Calculated properties

At the r2SCANh level, LaBi$_7$Ti$_{16}$O$_{44}$ in P1 shows a calculated band gap with spin-orbit coupling of 3.38 eV, a density of 6.18 g/cm³ and an energy above competing phases of 3 meV/atom.
At the r2SCAN+rVV10 level, CrVSe$_3$ in P2$_1$/m shows a calculated band gap of 0.41 eV.
At the r2SCAN level, Hf$_3$TaC$_4$ in R$\bar{3}$m shows a volume of 12.1 Å³ per atom.
According to r2SCAN, La$_2$Au$_3$In$_5$ in Cmc2$_1$ has a bulk modulus of 78 GPa.
At the G0W0 from r2SCAN (with r2SCAN's spin-orbit coupling added) level, Mg3Hg2Se5 in C2 shows a calculated least direct gap by G0W0 with spin-orbit coupling of 2.33 eV and a calculated excess of the least direct gap over the band gap by G0W0 with spin-orbit coupling of 0.00 eV.
According to r2SCAN+rVV10, CrI$_2$Cl in C2/m has a formation energy of -0.94 eV per atom.
At the r2SCAN+rVV10 level, Ga$_3$BN$_4$ in Cm shows a mean electron effective mass of 0.29 electron masses.
According to r2SCAN+rVV10, L10 TiGa has a shear modulus of 84 GPa and a Young's modulus of 207 GPa.
At the r2SCAN+rVV10 level, the (110) surface of CaZrGeO5 in P-1 shows a semilocal electron affinity of 2.85 eV and a semilocal ionisation energy of 7.37 eV.
According to r2SCAN, LiCu$_2$F$_5$ in Cmcm has a shear modulus of 22 GPa and a Young's modulus of 58 GPa.
According to r2SCAN, ZrGe$_2$O$_6$ in P4$_2$/mnm has a bulk modulus of 232 GPa.
According to r2SCAN+rVV10, Tb2SbSe in Pmmn has a volume of 26.6 Å³ per atom.